Calculated properties

## InB3N2P2 (No. 156)
PET-OMat-S (machine-learned potential) results
average volume per atom: 11 Å^3/atom